r2SCAN ΔSCF on r2SCAN+rVV10 geometries gives a C atom (in C11H22HfN3; bonded to 2 C and Hf, and to Al and Ru of the surface) of reacted HfCp(NMe2)3 (split into C11H22HfN3 (on Al and Ru) and H (on Ru)) on bare RuAl(110) (coverage 1.00 per nm²) (remark: its lab check passed, but had no case like this; other products may be lower) a core-level C 1s binding energy (from the Fermi level, calibrated to one measured line) of 283.71 eV.

PBEsol ΔSCF on r2SCAN+rVV10 geometries predicts that a C atom (bonded to 3 H and Si; one of 3 alike) of intact adsorbed SiMe3(NMe2) on α-cristobalite SiO₂(101) at a surface fluorine coverage of 4.9 nm⁻² (coverage 0.61 per nm²) (remark: its lab check passed, but had no case like this) has a core-level C 1s binding energy (from the vacuum level of the adsorbate-free surface, calibrated to one measured line) of 290.42 eV.